Computed values

Crystal  Symmetry  Theory  Result
Sc$_2$Cu$_4$Be$_3$  No. 69  r2SCAN meta-GGA  formation energy per atom -0.2 eV atom⁻¹
TiPd$_2$Bi  No. 123  r2SCAN meta-GGA  elastic stiffness constant C$_{11}$ 171 GPa; elastic stiffness constant C$_{12}$ 117 GPa; elastic stiffness constant C$_{13}$ 112 GPa; elastic stiffness constant C$_{33}$ 111 GPa; elastic stiffness constant C$_{44}$ 40.9 GPa; elastic stiffness constant C$_{66}$ 40.6 GPa